The initial uptake of tris(tert-butoxy)(hydroxy)silane with no inhibitor on bare W(110) vs. a-SiO$_2$ (4.1 OH/nm²) (10 Pa precursor partial pressure) was studied in transition-state theory on rev-vdW-DF2//r²SCAN+rVV10 (no better than guessing on published processes) (remark: this method missed its lab check on sticking probabilities; first steps on ideal surfaces, not a film's selectivity; one patch of a glass that a learned potential made; the limits are for a further step that takes 1 s or no time; the slab has a lower form; this approach missed its lab check on selectivity), where its lower limit of log10 of the uptake-rate ratio W(110)/SiO$_2$ at 150 °C equals 0.0, its lower limit of log10 of the uptake-rate ratio W(110)/SiO$_2$ at 250 °C equals 5.5, its lower limit of log10 of the uptake-rate ratio W(110)/SiO$_2$ at 350 °C equals 5.8, its upper bound for the uptake rate on W(110) relative to that on SiO$_2$, as log10, at 150 °C equals 5.4, its upper bound for the uptake rate on W(110) relative to that on SiO$_2$, as log10, at 250 °C equals 7.8 and its upper bound for the uptake rate on W(110) relative to that on SiO$_2$, as log10, at 350 °C equals 7.7.